Computed values

| Compound | System | Theory | Remark | Result |
|---|---|---|---|---|
| β-Si3N4 | titanium-carbon pair (Ti(Si)–C(N)), N site (3 × Si, 1.73–1.74 Å), q = -1 | r²SCAN | such values missed their lab check | mean N 1s BE shift vs. defect-free bulk in the initial-state approximation (2 atoms 2.3 Å from the defect centre, lower-valued of 2 groups at this distance) -1.23 eV; initial-state N 1s core-level binding energy shift relative to the pristine crystal for an atom 2.3 Å from the defect center (higher value of 2 inequivalent site types at that distance) -1.11 eV; initial-state Si 2p core-level binding-energy shift relative to the perfect crystal, averaged over 2 atoms 2.4 Å from the defect center -1.21 eV; initial-state Si 2p core-level shift ΔEB with respect to the perfect crystal for the atom at 3.0 Å from the defect centre -0.66 eV; initial-state Si 2p core-level binding-energy shift relative to the perfect crystal, averaged over 2 atoms 3.1 Å from the defect center -0.72 eV; initial-state N 1s core-level binding-energy shift relative to the perfect crystal, averaged over 2 atoms 3.1 Å from the defect center -0.65 eV |
| w-AlN | platinum-on-aluminum substitution (Pt(Al)), charge state -3 | r²SCAN | such values missed their lab check | initial-state N 1s core-level shift ΔEB with respect to the perfect crystal for the atom at 2.1 Å from the defect centre -2.15 eV; initial-state N 1s core-level shift ΔEB with respect to the perfect crystal for the atom at 2.2 Å from the defect centre -1.78 eV; initial-state N 1s core-level binding-energy shift relative to the perfect crystal, averaged over 2 atoms 2.5 Å from the defect center -2.49 eV; initial-state N 1s core-level binding-energy shift relative to the perfect crystal, averaged over 2 atoms 3.2 Å from the defect center -1.47 eV |